Calculated properties

tetragonal TiGeO4 in I4_1/a, (001) surface, slab thickness = 10.2 Å by DFT-PBEsol → conduction band minimum below the vacuum level 4.67 eV
monoclinic ZrSnSSe3 in Cm, atomically thin sheet, 1-layer-thick film by HSE06@PBE → conduction band minimum below the vacuum level 4.86 eV
BaSnF4 in P4/nmm, sheet, 1 layer by PBE+D3(BJ) → conduction band minimum below the vacuum level 1.41 eV
rhombohedral chromium tribromide in R-3, atomically thin sheet, 1-layer-thick film by r2SCAN+rVV10 → conduction band minimum below the vacuum level 4.81 eV